- gas-phase reaction Co(iPr-amd)2 + H2 → CoH(iPr-amd) + HiPr-amd, iPr-amd: N,N'-diisopropylacetamidinato: transition-state theory on r2SCAN-D4//PBE0-D3(BJ) (remark: not checked against measurements; the saddle lies below the separated products; oxidative addition wasn't searched) lg(k′/s⁻¹) at 200 °C and 100 Pa coreactant partial pressure, pseudo-first-order -4.4, lg(k′/s⁻¹) at 300 °C and 100 Pa coreactant partial pressure, pseudo-first-order -2.0, lg(k′/s⁻¹) at 400 °C and 100 Pa coreactant partial pressure, pseudo-first-order -1.2